Calculated properties

When an atomically thin sheet of Al6Se5S is calculated with HSEsol, the computed bandgap energy is 2.74 eV.